When Na2FrAsS4 (I-42m) is calculated with DFT-r2SCAN, the atomic volume is 29.2 A^3/atom. We ran PET-MAD-S 1.6 (machine-learned potential) on NiSrBr6 (R-3m) and found that its atomic volume is 29.7 A^3/atom. When Zn2BaSi (R-3m) is calculated with DFT (LDA), the atomic volume is 21.9 A^3/atom. We ran DFT-r2SCAN on Cd3La2Ca (P4/mmm) and found that its atomic volume is 29.7 A^3/atom. We ran AM05 on AlRuTi (Cmcm) and found that its atomic volume is 14.9 A^3/atom. When ordered BiSeI0.5Br0.5 (Pm) (uniaxial strain ∥ [001]: +2.4%) is calculated with HSE06+D3, the atomic volume is 34.8 A^3/atom. We ran DFT-PBEsol on Y2PtCuAl4 (Amm2) and found that its atomic volume is 18.1 A^3/atom. We ran DFT-r2SCAN on SnTi3O8 (C222) and found that its atomic volume is 12.0 A^3/atom.